Formula & Symmetry & System & Theory & Remark & Calculated gap between filled and empty levels [eV] \\
\hline
AgFe2GaTe4 & No. 121 & substitutional Cu on the Fe site (CuFe), 1 in every 8 substituted & r2SCAN meta-GGA & doubtful: the moment doesn't fit the electron count, so bands are partly filled on this k-mesh & 0.000 \\
AlGa2Sb3 & No. 25 & neutral antisite Ga on the Sb sublattice (GaSb) (site 1 of 4), 24-atom supercell & HSE06 hybrid DFT & - & 0.000 \\
calcium titanate-type magnesium aluminum oxide & - & substitutional Pt on the Al site (PtAl), 1 in every 12 substituted & AM05 & - & 0.404 \\
mercury polonide (HgPo) & No. 152 & substitutional Cu on the Hg site (CuHg), 1 in every 12 substituted & GGA-PBEsol & - & 0.000 \\
Pb5S8Sn3 & No. 25 & neutral missing S atom (VS) (site 2 of 6), 32-atom supercell & DFT-LDA & - & 0.000 \\
Mo4SSe4Te3 & No. 8 & neutral antisite Mo on the Se sublattice (MoSe) (site 4 of 4), 24-atom supercell & DFT-LDA & - & 0.021 \\
Cu2ZnGeTe4 & I-42m & Ta substituting for Zn, 1 in 4 & GGA-PBEsol & - & 0.000 \\
C2Ge7Si7 & No. 8 & neutral missing Ge atom (VGe) (site 3 of 7), 32-atom supercell & HSE06 hybrid DFT & - & 0.000 \\